DFT results

compound, experiment, theory, remark, result
hexagonal Co (0001) on a cubic Si (111) substrate, "Co on Si: Schottky barrier for electrons = 0.81 eV (300 K, n-type, highest reported value)", r2SCAN+rVV10 with HSE06 band edges, this method failed a lab check: a barrier's change between two metals on one substrate, n-type barrier height 0.450 eV; p-type barrier height 0.666 eV
hexagonal TaB2 (10-11) on a cubic ZnS (110) substrate, -, r2SCAN+rVV10 with HSE06 band edges, this method failed a lab check: a barrier's change between two metals on one substrate, n-type barrier height 1.21 eV; p-type barrier height 2.20 eV
P-3m1 Ti2O(01-11) on I-42d CuGaTe2(103), -, r2SCAN+rVV10 with HSE06 band edges, this method failed a lab check: a barrier's change between two metals on one substrate, n-type barrier height 0.512 eV; p-type barrier height 0.688 eV
P-3m1 TiTe2(0001) on Fm-3m KCl(100), -, r2SCAN+rVV10 with HSE06 band edges, this method failed a lab check: a barrier's change between two metals on one substrate, n-type barrier height 4.03 eV; p-type barrier height 2.56 eV
Cu on BAs(110), -, r2SCAN with HSE06 band edges, this method failed a lab check: a barrier's change between two contacts on one III–V crystal; this method failed a lab check: a barrier's change between two nitrides or other such compounds on Si or Ge, n-type barrier height 1.46 eV; p-type barrier height 0.302 eV
Fm-3m Au(100) on P4/nmm LaOBr(001), -, r2SCAN+rVV10 with HSE06 band edges, this method failed a lab check: a barrier's change between two metals on one substrate, n-type barrier height 1.76 eV; p-type barrier height 3.26 eV
monolayer SnSe on TaSe2, -, r2SCAN+rVV10 with HSE06 band edges, "this method failed a lab check: a barrier's change between two contacts, against spectra", n-type barrier height 1.55 eV; p-type barrier height -0.00950 eV
SrO-terminated SrTiO3 (001) covered by Rh (001), -, r2SCAN+rVV10 with HSE06 band edges, -, n-type barrier height 0.948 eV
NiSi on GaP(001), -, r2SCAN with HSE06 band edges, this method failed a lab check: a barrier's change between two contacts on one III–V crystal; this method failed a lab check: a barrier's change between two nitrides or other such compounds on Si or Ge, n-type barrier height 1.18 eV; p-type barrier height 1.06 eV
"cubic Ir (100) on a cubic ZnS (100) substrate, lattice match 2", -, r2SCAN+rVV10 with HSE06 band edges, this method failed a lab check: a barrier's change between two metals on one substrate, n-type barrier height 1.94 eV; p-type barrier height 1.46 eV
BeTe (110)/Sc3Si5 interface, -, r2SCAN with HSE06 band edges, this method failed a lab check: a barrier's change between two contacts on one III–V crystal; this method failed a lab check: a barrier's change between two nitrides or other such compounds on Si or Ge, n-type barrier height 1.30 eV; p-type barrier height 1.10 eV
Fm-3m Pt(111) on P-6m2 InSe(0001), -, r2SCAN+rVV10 with HSE06 band edges, this method failed a lab check: a barrier's change between two metals on one substrate, n-type barrier height 0.145 eV; p-type barrier height 0.956 eV
hexagonal Co (0001) on a tetragonal ZrO2 (101) substrate, -, r2SCAN+rVV10 with HSE06 band edges, this method failed a lab check: a barrier's change between two metals on one substrate, n-type barrier height 2.06 eV; p-type barrier height 3.63 eV
"TaN (10-10) (P-62m) on a rock-salt MgO (100) substrate, lattice match 2", -, r2SCAN+rVV10 with HSE06 band edges, this method failed a lab check: a barrier's change between two metals on one substrate, n-type barrier height 2.46 eV
In2AsP (001)/Au interface, -, r2SCAN with HSE06 band edges, this method failed a lab check: a barrier's change between two contacts on one III–V crystal; this method failed a lab check: a barrier's change between two nitrides or other such compounds on Si or Ge, n-type barrier height 0.0708 eV; p-type barrier height 0.680 eV
"marcasite-type NiSb2 (101) on a cubic AlSb (100) substrate, lattice match 2", -, r2SCAN+rVV10 with HSE06 band edges, this method failed a lab check: a barrier's change between two metals on one substrate, n-type barrier height 1.05 eV; p-type barrier height 0.508 eV
cubic LiZn (100) on an orthorhombic AlGaN2 (010) [wurtzite (10-10)] substrate, -, r2SCAN+rVV10 with HSE06 band edges, this method failed a lab check: a barrier's change between two metals on one substrate, n-type barrier height 2.10 eV; p-type barrier height 2.29 eV
amorphous Al0.5Zr0.5O1.07N0.46 on 4H-SiC, -, r2SCAN with hybrid band edges, a learned potential made the glass; this method failed a lab check: barrier for electrons, conduction band offset (insulator minus the semiconductor) -0.0620 eV
cubic LaNi2 (110) on a cubic AlSb (110) substrate, -, r2SCAN+rVV10 with HSE06 band edges, this method failed a lab check: a barrier's change between two metals on one substrate, n-type barrier height 0.912 eV; p-type barrier height 0.642 eV
SiGe (100)/Au interface, -, r2SCAN with HSE06 band edges, -, n-type barrier height 0.852 eV; p-type barrier height 0.183 eV
monolayer SnSe2/Cu (111) interface, -, r2SCAN+rVV10 with HSE06 band edges, "this method failed a lab check: a barrier's change between two contacts, against spectra", n-type barrier height 0.0345 eV; p-type barrier height 1.40 eV
Fm-3m DyH2(111) on P63mc GaN(0001)A, -, r2SCAN+rVV10 with HSE06 band edges, this method failed a lab check: a barrier's change between two metals on one substrate; 4f levels left out, n-type barrier height 1.12 eV; p-type barrier height 2.08 eV
Cmcm CaAg(010) on F-43m BP(110), -, r2SCAN+rVV10 with HSE06 band edges, this method failed a lab check: a barrier's change between two metals on one substrate, n-type barrier height 1.06 eV; p-type barrier height 0.893 eV
polar orthorhombic hafnia-type ZrO2 (100) covered by Ir (111), -, r2SCAN+rVV10 with HSE06 band edges, -, n-type barrier height 2.28 eV